## FeAu7 (Fm-3m, no. 225)
MACE-MPA-0 (machine-learned potential) results
B0: 124 GPa

## H4MnNBr3 (P6_3, no. 173)
r²SCAN results
remark: not the ground state
ΔEf: -0.87 eV/atom